Simulation summary

We ran r2SCAN+rVV10 on a surface Ti atom (bonded to H and 7 Si, and to Si of the adsorbate; level with the adsorbate-free surface's top heavy atom) beside reacted Si2H6 (split into 2 × SiH3 (on Si and Ti)) on clean C54-TiSi2(001) (coverage 0.64 × 10¹⁴ cm⁻²) (remark: the thin slab distorts; the surface is metastable, as it has a lower form; other products may be lower) and found that its bond length Ti-H is 1.86 Å, its shortest bond length Ti-Si is 2.54 Å, its longest bond length Ti-Si is 3.04 Å and its bond length Ti-Si (to the adsorbate) is 2.99 Å.